Simulation summary

CuIn3 in P4/mmm
functional: DFT-PBEsol
remark: doubtful: it includes the strain energy of another functional's geometry
ΔH_f: 0.07 eV/atom

Fe3Co10Pd in P3m1
functional: DFT-PBEsol
ΔH_f: 0.08 eV/atom

TiBiO3 in Pm-3m
functional: LAK
remark: doubtful: it includes the strain energy of another functional's geometry
ΔH_f: -2.16 eV/atom

Si2Ge2SSe7 in Cm
functional: r2SCAN+rVV10
remark: doubtful: it includes the strain energy of another functional's geometry
ΔH_f: -0.29 eV/atom

HfZr3S8 in I-42m
functional: DFT-PBEsol
ΔH_f: -1.42 eV/atom

YZnSn in Ima2
functional: SevenNet-0 (machine-learned potential)
remark: doubtful: it relaxed to a cell whose proportions differ from the given one's by over 8%
ΔH_f: -0.54 eV/atom

In6Te7 in P21/m
functional: PET-OMAD-S (machine-learned potential)
ΔH_f: -0.25 eV/atom

WMoTe4 in P-6m2
functional: revPBE
remark: doubtful: it includes the strain energy of another functional's geometry
ΔH_f: -0.16 eV/atom

Zr2Mo2Te3Se5, sheet
functional: DFT-PBE
ΔH_f: -0.66 eV/atom

Mg2CdWTe6 in Pmmn
functional: PET-OMAD-S (machine-learned potential)
ΔH_f: -0.09 eV/atom

TaWCN in Pmn2_1
functional: DFT (r2SCAN)
remark: doubtful: it includes the strain energy of another functional's geometry
ΔH_f: -0.70 eV/atom

TiNbB2 in P4/mmm
functional: DFT (LDA)
ΔH_f: -0.55 eV/atom

Si3C2Ge in I-4m2
functional: DFT-PBE
remark: doubtful: it includes the strain energy of another functional's geometry
ΔH_f: 0.32 eV/atom

BaPbRu2O6 in I-42m
functional: DFT (LDA)
remark: doubtful: it includes the strain energy of another functional's geometry
ΔH_f: -1.66 eV/atom

ScTaO4 in C2/c
functional: DFT-PBE
ΔH_f: -3.19 eV/atom

MgHgZnS3 in P3m1
functional: DFT-PBEsol
ΔH_f: -0.65 eV/atom

Sn3Mo3C4Ge2 in P3m1
functional: DFT (LDA)
remark: doubtful: it includes the strain energy of another functional's geometry
ΔH_f: 0.57 eV/atom

AuTlS2 in P3m1
functional: DFT (LDA)
remark: doubtful: it includes the strain energy of another functional's geometry
ΔH_f: -0.04 eV/atom

Rb2V8O17 in C2/m
functional: PBE+U
ΔH_f: -2.44 eV/atom

Ta2NbN3 in P3
functional: DFT-PBEsol
ΔH_f: -1.37 eV/atom

NiMo in P-6m2
functional: r2SCAN+rVV10
ΔH_f: 0.21 eV/atom

TiGeSi in C2/c
functional: DFT-PBEsol
ΔH_f: -0.57 eV/atom

BaSO4 in F-43m
functional: MACE-MPA-0 (machine-learned potential)
ΔH_f: -2.29 eV/atom
lab value: BaSO4 (Pnma): formation enthalpy -1473.2 kJ/mol (298 K)

Pt2Ni2GeSi3 in Pm
functional: PET-OMat-S (machine-learned potential)
ΔH_f: -0.49 eV/atom